Simulation summary

1. rhombohedral antimony (space group #166): r²SCAN orientationally averaged unscreened plasma frequency 2.429 eV, ħω_p,ab 2.753 eV, c-axis unscreened plasma energy 1.595 eV, bulk resistivity × MFP, directional mean 79.05 10⁻¹⁶ Ω m², (ρλ)_ab 63.00 10⁻¹⁶ Ω m², ρλ along the c-axis 161.1 10⁻¹⁶ Ω m²